DFT results

At the DFT-PBEsol level, Co at the Σ27 (115)[1-10] symmetric tilt grain boundary in fcc Cu (substitutional at Cu site, 3.01 solute atoms/nm²) (remark: may depend on the cell's size; the solute's site lies off the boundary plane) shows a μ(Co solute) of 1.53 μB.